{"formula": "cubic HfC", "sg": "Fm-3m", "case": "tensile axis ∥ [100], all other σij = 0", "xc": "r²SCAN", "remark": "past the first instability in r2SCAN", "E_strain at tensile strain ε = 25% [meV per atom]": 502.5}
{"formula": "hexagonal ZnO", "sg": "P63mc", "case": "WZ, isotropic in-plane tensile strain in (11-20), out-of-plane σzz = 0", "xc": "r²SCAN", "strain energy at 0.8% biaxial strain [meV per atom]": 1.0, "strain energy at 2% biaxial strain [meV per atom]": 6.0, "strain energy at 4% biaxial strain [meV per atom]": 24.5, "strain energy at 6% biaxial strain [meV per atom]": 56.2, "strain energy at 8% biaxial strain [meV per atom]": 101.2, "strain energy at 10% biaxial strain [meV per atom]": 158.3}
{"formula": "GaS", "sg": "P63/mmc", "case": "β-GaS-type structure, in tension along [0001], other stresses relaxed", "xc": "r2SCAN+rVV10", "remark": "the structure may change to another form before the highest stress", "E_strain at tensile strain ε = 4.4% [meV per atom]": 3.6, "E_strain at tensile strain ε = 5% [meV per atom]": 4.5, "E_strain at tensile strain ε = 5.6% [meV per atom]": 5.3, "E_strain at tensile strain ε = 6.2% [meV per atom]": 6.3, "E_strain at tensile strain ε = 6.7% [meV per atom]": 7.0, "E_strain at tensile strain ε = 7.5% [meV per atom]": 8.2}
{"formula": "CdSe", "sg": "P63mc", "case": "wurtzite structure, in shear on (0001) along [1-100], other stresses relaxed", "xc": "r²SCAN", "deformation energy (1.4% strain in shear) [meV per atom]": 0.2, "deformation energy (3.5% strain in shear) [meV per atom]": 1.4, "deformation energy (7% strain in shear) [meV per atom]": 5.6, "deformation energy (10.5% strain in shear) [meV per atom]": 12.5, "deformation energy (14% strain in shear) [meV per atom]": 21.8, "deformation energy (17.5% strain in shear) [meV per atom]": 33.2}
{"formula": "cubic NbN", "sg": "Fm-3m", "case": "sheared along [001] on (110), cell otherwise free to relax", "xc": "r²SCAN", "remark": "in r2SCAN the structure is unstable, or nearly so, even before it's strained", "deformation energy (35% strain in shear) [meV per atom]": 295.1, "deformation energy (38.5% strain in shear) [meV per atom]": 382.4, "deformation energy (42% strain in shear) [meV per atom]": 489.8, "deformation energy (45.5% strain in shear) [meV per atom]": 619.6, "deformation energy (47.2% strain in shear) [meV per atom]": 693.1, "deformation energy (48.1% strain in shear) [meV per atom]": 734.2}
{"formula": "cubic RuSi", "sg": "Pm-3m", "case": "hydrostatic tensile loading", "xc": "r²SCAN", "strain energy at 0.8% mean linear strain [meV per atom]": 5.9, "strain energy at 2% mean linear strain [meV per atom]": 35.6, "strain energy at 4% mean linear strain [meV per atom]": 132.8}
{"formula": "trigonal Al3Pd2", "sg": "P-3m1", "case": "D513, (10-11) plane sheared toward [-12-10], other stresses relaxed", "xc": "r²SCAN", "remark": "the indices depend on the axes' setting, which may be turned 180° about c from the usual one", "deformation energy (1.4% strain in shear) [meV per atom]": 0.8, "deformation energy (3.5% strain in shear) [meV per atom]": 4.8, "deformation energy (7% strain in shear) [meV per atom]": 18.6, "deformation energy (10.5% strain in shear) [meV per atom]": 40.8, "deformation energy (14% strain in shear) [meV per atom]": 70.8, "deformation energy (17.5% strain in shear) [meV per atom]": 107.2}
{"formula": "cubic BP", "sg": "F-43m", "case": "tensile axis ∥ [100], all other σij = 0", "xc": "r²SCAN", "E_strain at tensile strain ε = 1% [meV per atom]": 1.2, "E_strain at tensile strain ε = 2.5% [meV per atom]": 7.7, "E_strain at tensile strain ε = 5% [meV per atom]": 30.3, "E_strain at tensile strain ε = 7.5% [meV per atom]": 67.5, "E_strain at tensile strain ε = 10% [meV per atom]": 118.4, "E_strain at tensile strain ε = 12.5% [meV per atom]": 182.2}
{"formula": "Sn", "sg": "I41/amd", "case": "white-tin-type structure, in shear on (010) along [001], other stresses relaxed", "xc": "r²SCAN", "deformation energy (7.9% strain in shear) [meV per atom]": 12.8, "deformation energy (8.8% strain in shear) [meV per atom]": 14.6, "deformation energy (10.5% strain in shear) [meV per atom]": 17.6}
{"formula": "rhombohedral CoPtO2", "sg": "R-3m", "case": "delafossite-type structure, tensile loading along [10-10], lateral and shear stresses relaxed to zero", "xc": "r²SCAN", "E_strain at tensile strain ε = 15% [meV per atom]": 178.2, "E_strain at tensile strain ε = 17.5% [meV per atom]": 231.9, "E_strain at tensile strain ε = 20% [meV per atom]": 287.8, "E_strain at tensile strain ε = 22.5% [meV per atom]": 343.8, "E_strain at tensile strain ε = 25% [meV per atom]": 398.0}
{"formula": "W", "sg": "Im-3m", "case": "ordered alloy with Pb on 1 of 16 W sites, neutral W15Pb cell of symmetry Pm-3m, in tension along [100], other stresses relaxed", "xc": "r²SCAN", "E_strain at tensile strain ε = 1% [meV per atom]": 1.7, "E_strain at tensile strain ε = 2.5% [meV per atom]": 10.4, "E_strain at tensile strain ε = 5% [meV per atom]": 38.6, "E_strain at tensile strain ε = 7.5% [meV per atom]": 79.7, "E_strain at tensile strain ε = 10% [meV per atom]": 128.5, "E_strain at tensile strain ε = 12.5% [meV per atom]": 180.2}
{"formula": "cubic AlRu", "sg": "Pm-3m", "case": "tensile axis ∥ [210], all other σij = 0", "xc": "r²SCAN", "E_strain at tensile strain ε = 1% [meV per atom]": 1.1, "E_strain at tensile strain ε = 2.5% [meV per atom]": 6.8, "E_strain at tensile strain ε = 5% [meV per atom]": 26.1, "E_strain at tensile strain ε = 7.5% [meV per atom]": 56.0, "E_strain at tensile strain ε = 10% [meV per atom]": 95.0, "E_strain at tensile strain ε = 12.5% [meV per atom]": 141.5}
{"formula": "cubic AlCo", "sg": "Pm-3m", "case": "tensile axis ∥ [211], all other σij = 0", "xc": "r²SCAN", "remark": "run without spin, though a magnetic state lies lower at the highest stress", "E_strain at tensile strain ε = 15% [meV per atom]": 171.8, "E_strain at tensile strain ε = 17.5% [meV per atom]": 216.3, "E_strain at tensile strain ε = 20% [meV per atom]": 260.9, "E_strain at tensile strain ε = 22.5% [meV per atom]": 304.1}
{"formula": "tetragonal Al3Ru2", "sg": "I4/mmm", "case": "structure type Os2Al3, shear plane (010), shear direction [100], other σij = 0", "xc": "r²SCAN", "deformation energy (21% strain in shear) [meV per atom]": 230.0}
{"formula": "hexagonal InN", "sg": "P63mc", "case": "wurtzite phase, under uniaxial tensile stress in the [0001] direction", "xc": "r²SCAN", "E_strain at tensile strain ε = 20% [meV per atom]": 306.0}
{"formula": "BeTe", "sg": "F-43m", "case": "in tension along [100], other stresses relaxed", "xc": "r²SCAN", "E_strain at tensile strain ε = 1% [meV per atom]": 0.6, "E_strain at tensile strain ε = 2.5% [meV per atom]": 3.6, "E_strain at tensile strain ε = 5% [meV per atom]": 14.3, "E_strain at tensile strain ε = 7.5% [meV per atom]": 32.2, "E_strain at tensile strain ε = 10% [meV per atom]": 57.1, "E_strain at tensile strain ε = 12.5% [meV per atom]": 88.9}